First-principles data

Si-doped monoclinic HfO2 (P21/c) with 6.25% of cation sites substituted, clamped to the polar phase's (001) plane at +1% biaxial strain, in its own lowest orientation, one quasi-random Hf30Si2O64 cell by DFT-LDA (remark: not checked against measurements) → shortest edge length of the pseudo-cubic unit cell 4.998 angstrom, intermediate axis length of the pseudocubic unit cell 5.087 angstrom, longest pseudocubic lattice constant 5.259 angstrom